formula & symmetry & theory & result \\
\hline
Ca$_2$Cu & I4/mmm & r2SCAN & resistivity from phonons at 300 K (in the basal plane) 15.42 μΩ cm; resistivity from phonons at 300 K (along c) 13.41 μΩ cm; electron-phonon coupling constant λ 0.293; electrons' mean free path at 300 K 10.05 nm \\
Y2HfZrN2O4 & C2 & r2SCAN & density 6.793 g/cm³; mean distance to the nearest neighbour 2.137 Å; lattice constant a 9.867 Å; lattice constant b 5.771 Å; lattice constant c 5.649 Å; β of the conventional cell 124.9 ° \\
CdMg$_2$SSe$_2$ & Imm2 & r2SCAN+D4 & volume 25.6 Å³ per atom \\
chalcopyrite MgSiAs$_2$ & I$\bar{4}$2d & PET-OMAD-S (machine-learned potential) & mean lattice thermal conductivity at 300 K 8.355 W/(m K); lattice thermal conductivity across the c axis at 300 K 8.561 W/(m K); lattice thermal conductivity along the c axis at 300 K 7.944 W/(m K); mean lattice thermal conductivity at 300 K with a single isotope of each element 8.437 W/(m K) \\